The reaction O-SnBr3* + H2O → O-SnBr2(OH)* + HBr (co-reactant's ligand exchange; following O-H* + SnBr4 → O-SnBr3* + HBr; the grafted Sn is bonded to one O of the surface) on low-cristobalite SiO2(101) carrying 4.9 single (Q³) SiOH groups per 100 Å² (lateral cell size 1.63 nm²) was studied in transition-state theory on RPBE//r2SCAN+rVV10 (remark: r2SCAN+rVV10 missed its lab check on barriers), where its log_10 k(300 °C) for barrier crossing by the adsorbed reactant (k in s⁻¹) equals 4.1 and its log_10 k(400 °C) for barrier crossing by the adsorbed reactant (k in s⁻¹) equals 5.3.